Computed values

| Formula | Symmetry | Case | Method | Result |
|---|---|---|---|---|
| Sc2TiCu | P4/mmm | ε = -1.5% along [001], all other strain components zero | r²SCAN | average DOS within approximately ±0.2 eV of the Fermi level 1.129 states/eV per atom; avg. Fermi velocity vF 2.449 10⁵ m/s; elastic strain energy 1.703 meV atom⁻¹; σ (uniaxial, tension positive) -1.651 GPa |
| Nb5Ag | Cmmm | +1.6% uniaxial strain along [001] | TPSS | average DOS within approximately ±0.2 eV of the Fermi level 0.956 states/eV per atom |